DFT results

an O dangling bond (backed by three Hf) with added H near the interface of amorphous HfO2 on monolayer MoS2 (1.5 Å into the amorphous HfO2 from interface 2) was studied in HSE06+D3(BJ) (remark: one site in one model; a lower structure may be missing; not checked against measurements), where its binding energy (positive if bound) relative to interstitial H 5.4 Å into the amorphous HfO2 (Fermi level at mid-gap of monolayer MoS2) equals 0.41 eV and its binding energy (positive if bound) relative to interstitial H 5.4 Å into the amorphous HfO2 (Fermi level at the CBM of monolayer MoS2) equals 0.41 eV.